Computed values

Within GGA-PBEsol, AlHf2NbO8 [I-4m2] is found to have an enthalpy of formation of -3.05 eV atom⁻¹.
ordered TiIn0.5Al0.5 [P4/mmm] was studied in r2SCAN+SOC, where its average volume per atom equals 17.5 A^3/atom.
Ta4Ru3 [P6/mmm] was studied in r²SCAN, where its average volume per atom equals 16.3 A^3/atom.
HfSnS2Te2 [P-3m1] was studied in r2SCAN+D3(BJ), where its reflectivity at 589 nm equals 21.76 %, its optical constant n at 589 nm equals 2.148, its extinction coefficient at 589 nm equals 1.035, its optical constant n at 193 nm equals 2.192 and its extinction coefficient at 193 nm equals 2.179.
Be2Zn2STe3 [Pmm2] (external pressure of 1 GPa) was studied in TASK, where its computed E_gap equals 2.73 eV.
Sb4SSeTe4 [Cm] was studied in rVV10 (remark: doubtful: the gap is so narrow that the bands may be inverted), where its reciprocal of the direction-averaged inverse hole effective mass equals 0.197 m₀.
Within r2SCAN+SOC, MgZnSiAl2 [I4mm] is found to have an average volume per atom of 17.6 A^3/atom.
Within GGA-PBEsol, La5As3 [P63/mcm] (lattice fixed to that of La5Sb3) is found to have an avg. NN distance rNN of 3.175 angstrom and an As-site bond length averaged over the 9 nearest neighbours of 3.347 angstrom.
Ti2GaN MAX phase (under uniaxial strain of +0.8% in the [1-100] direction) was studied in r²SCAN, where its cell length a equals 3.014 angstrom, its length of lattice vector c equals 13.22 angstrom, its density ρ equals 5.757 g/cm^3, its avg. NN distance rNN equals 2.252 angstrom, its distance from titanium to the closest atom in its first coordination shell equals 2.080 angstrom and its longest Ti–neighbour distance in the first coordination sphere equals 2.089 angstrom. Measurements on unstrained Ti2GaN (hexagonal, P63/mmc) find a = 3.004 Å and a density of 5.73 g/cm³ (from lattice parameters).
TcCuF6 [R-3] was studied in GGA-PBEsol, where its average volume per atom equals 12.4 A^3/atom.
Ti2Ag [I4/mmm] (under uniaxial strain of -2.25% in the [001] direction) was studied in EAM (force field), where its average volume per atom equals 17.9 A^3/atom.
CdHgS2 [R3m] was studied in ωB97X, where its computed minimum vertical band gap equals 5.432 eV.
NbSn2SSe5 [P3m1] was studied in PBEsol+DMFT, where its largest long-lived d-shell local moment in the paramagnetic state equals 0.267 μB, its instantaneous d-shell moment (maximum over sites) equals 1.721 μB and its mass enhancement m*/m equals 1.195.
Within r2SCAN+D3(BJ), carbon bisulfide (CS2) [Pnma] (external pressure of 1 GPa) is found to have a frequency of the lowest Γ-point optical mode (negative values denote imaginary frequencies) of 29.12 1/cm.
Within r²SCAN, Sc2CoAs [Amm2] ((010) biaxial strain, ε∥ = +2.4%, ε⊥ = 0) is found to have an electronic density of states near the Fermi level (within about 0.2 eV) of 0.624 states/eV per atom, an average band velocity magnitude at EF of 1.898 10⁵ m/s, an E(ε) − E(0) of 15.50 meV atom⁻¹ and a mean biaxial stress (tension positive) of 5.758 GPa.
Sc5Ag4In [P4/mmm] was studied in SevenNet-l3i5 (machine-learned potential), where its bulk elastic modulus equals 68 GPa.
Within HSE, SrFeAlSe4 [P4/nbm] is found to have a density ρ of 4.239 g/cm^3, an avg. NN distance rNN of 2.525 angstrom, a cell length a of 7.823 angstrom, a length of lattice vector c of 6.226 angstrom and a Fe-site bond length averaged over the 4 nearest neighbours of 2.426 angstrom.
Within r²SCAN, Co2Au6Ni [Fmmm] is found to have a magnetization M of 0.48 Bohr magnetons per atom.
Within PET-OMat-S (machine-learned potential), Mn3Pt5 [P2/m] is found to have a bulk elastic modulus of 172 GPa.
Within QSGW, delafossite YCuO2 [R-3m] (under biaxial strain of -1.2% in the (10-10) plane) is found to have a computed minimum vertical band gap of 5.484 eV.
Within GGA-PBEsol, Cs2Li4Ac2BiSb3 [Cm] is found to have an enthalpy of formation of -0.78 eV atom⁻¹.
CdHfF6 [P3] was studied in SevenNet-l3i5 (machine-learned potential), where its average volume per atom equals 17.7 A^3/atom.
Within HSE, Pt4Fe4Ga [I4/mmm] is found to have an electronic density of states near the Fermi level (within about 0.2 eV) of 0.373 states/eV per atom, a spin polarisation near the Fermi level of -37.68 % and a largest on-site spin moment of 3.430 μB.
Ag2ZnSiS2Te2 [C2] was studied in SG4, where its computed E_gap equals 0.00 eV.
Within GGA-PBEsol, HfRh [P4/mmm] (lattice fixed to that of TaRh) (remark: doubtful) is found to have a C11 of 410.1 GPa, a C33 of 370.3 GPa, a Poisson's ratio (Voigt–Reuss–Hill average) of 0.406 and a polycrystalline longitudinal sound velocity of 4.760 km s⁻¹.
Within HSE, LuCuO3 [Pbcm] (under +2.25% shear between [010] and [001]) is found to have a computed E_gap of 2.27 eV.
Within r²SCAN, La2NiAl4Ge2 [I4/mmm] is found to have a cell length a of 4.259 angstrom, a length of lattice vector c of 19.97 angstrom, a density ρ of 5.409 g/cm^3, an avg. NN distance rNN of 2.682 angstrom, a distance from lanthanum to the closest atom in its first coordination shell of 3.071 angstrom and a longest La–neighbour distance in the first coordination sphere of 3.243 angstrom.
Within WC, LuScTl2Se4 [P2/m] is found to have a computed minimum vertical band gap of 0.733 eV.
Within r²SCAN, La3AgO6 [P2/m] is found to have a transverse sound velocity vt of the polycrystalline aggregate of 2.227 km s⁻¹ and an elastic Debye temperature θD of 300.4 K.
Within GGA-PBEsol, AuAgGe4P4 [P2/c] is found to have an average volume per atom of 18.9 A^3/atom.
Within MACE-MPA-0 (machine-learned potential), Ta2CrAg [P4/mmm] (remark: doubtful: it relaxed to a cell whose proportions differ from the given one's by over 8%) is found to have an average volume per atom of 16.6 A^3/atom.
Ga3BAs4 [P3m1] was studied in GGA-PBEsol, where its electronic density of states near the Fermi level (within about 0.2 eV) equals 0.026 states/eV per atom.